At the BEEF-vdW level, MgTiPd2 intermetallic (Fm-3m) shows a lowest optical phonon at the zone centre (negative if imaginary) of 100.3 cm⁻¹.
At the r2SCAN level, Ni2LaPC (Cmcm) shows a lowest optical phonon at the zone centre (negative if imaginary) of 105.7 cm⁻¹.